[RPBE//rev-vdW-DF2] H loss from cyclo[CCCH₂CH₂CCHCH₂CH]* to the surface, giving cyclo[CCCH₂CH₂CCCH₂CH]* + H*, on Ir(100) (remark: not checked against measurements): reaction energy relative to isolated adsorbed species, without coadsorbate interactions = -0.50 eV
[rev-vdW-DF2] the reaction Al(CH3CH(CH2)CH3)* → Al* + CH3CH(CH2)CH3* on Al/Ru-terminated RuAl(110) (remark: this method puts whole depositions too far uphill): reaction energy relative to isolated adsorbed species, without coadsorbate interactions = 0.07 eV